Calculated properties

Q: What does r²SCAN Berry phase and orbital centroids give for hBN with C on B(0,0) B(0,1) B(1,1) B(1,2) N(0,0) N(0,1) N(1,1) N(1,2) at (+1.8, +0.2)% strain?
A: The dipole moment change on excitation is 4.32 D.